hybrid DFT (HSE06) run on H_i near a-Al2O3 on β-Ga2O3(-201), distance to interface 1 = 4.7 Å, in a-Al2O3, CN(O) = 1 at q = +1, CN(Al) = 2 at q = -1 (remark: one site in one model; its depth differs with its charge; this method missed its lab check) finished: effective correlation energy U (charge 0) = -3.38 eV
r²SCAN+rVV10 with HSE06 band edges run on monoclinic As2Se3 (P21/c), K on As's site, on the 4e site with 3 Se neighbours at a mean 2.42 Å, with the pure elements as reservoirs (remark: not checked against measurements) finished: formation energy with Fermi level in mid gap = -1.18 eV, most stable charge with Fermi level in mid gap = 0.00 e
CCSD(T)//ωB97X-D3(BJ) run on protolytic cleavage of a ligand from HfF4 by HN(CH3)2 yielding Hf(N(CH3)2)F3 and HF in the gas phase (remark: the same calculation in ωB97M-V missed its lab check on transition metals' reaction enthalpies) finished: reaction enthalpy at 298 K = 95.8 kJ/mol
RPBE//r²SCAN+rVV10 run on Cl/GaN(10-10) with 2.0 Cl atoms nm⁻² adsorbed on the originally clean surface, reaction 1/2 Cl2(g) → Cl(surface), A = 0.99 nm² per surface cell (remark: not checked against measurements) finished: mean reaction energy (from zero up to this coverage) = -1.16 eV
r²SCAN+rVV10 run on substrate-free ZrO2 film with a thickness of 4 cation layers, cut parallel to the (011) plane of the polar Pca21 crystal, polar axis ∥ c, H2O adsorbed on both sides (3 per side per 38 Å² cell), the positive side losing 1 H⁺ per cell to the negative side (remark: not checked against measurements; some molecules are loosely bound and turn easily; sensitive to the arrangement of H) finished: vacuum level at the polarization's positive face minus that at its negative face = -0.75 eV
r²SCAN+rVV10 run on amorphous SiO2 surface with 1.4 free OH/nm², etch step (*O)2SiF2 + Cl2(g) → (*O)SiClF2 + *OCl (Cl2 breaking the Si-O back bond; once the site has reacted with 1 HF), cleavage of the 1.61 Å bond of the Si initially coordinated by F at 1.58 and 1.58 Å and O at 1.59 and 1.61 Å, cell area 1.45 nm² (remark: one patch of a glass that a learned potential made; one site of one small amorphous model; other bonds change too; the surface is metastable, as it has a lower form) finished: Si-Cl distance at the transition state (a bond that the reaction forms) = 3.31 Å, O-Cl distance at the transition state (a bond that the reaction forms) = 2.08 Å, Cl-Cl distance at the transition state (a bond that the reaction breaks) = 2.16 Å, Si-O distance at the transition state (a bond that the reaction breaks) = 2.50 Å
r²SCAN with half a core hole run on low-density a-InGaZnO4 (ρ = 5.24 g/cm³), O atom (neighbours Zn at 1.81 Å (which has 3 O), Ga at 1.84 Å (4 O), In at 2.07 Å (4 O); 2.31 Å from the defect) at an O vacancy (charge +2; the missing O was bonded to 2 In and 2 Zn; nearest metals In at 2.4 Å, Zn at 2.4 Å, Zn at 2.5 Å, In at 2.7 Å and Ga at 3.4 Å), 1 eV smearing, energy calibration from the experimental ZnO peak position (remark: such values missed their lab check; a learned potential made the glass) finished: onset of the O K-edge absorption (where the cross-section reaches 0.25 Mb) = 532.53 eV, centroid of the O K-edge absorption (over 528 to 548 eV) = 539.04 eV, peak energy of the O K-edge absorption (1st of 2 peaks) = 536.6 eV, peak energy of the O K-edge absorption (2nd of 2 peaks) = 546.8 eV
r²SCAN+rVV10 run on pristine Cu(111), C atom (in C5H4; bonded to H and 2 C, and to Cu of the surface; one of 4 alike) of the adsorbed product of the step C5H5* → C5H4* + H* (earlier: Cp is adsorbed alone), coverage = 1.14/nm2 (remark: the product may have lower forms) finished: bond length C-H = 1.09 Å, shortest bond length C-C = 1.44 Å, longest bond length C-C = 1.45 Å, bond length C-Cu (to the surface) = 2.09 Å, height above the adsorbate-free surface's top heavy atom = 2.0 Å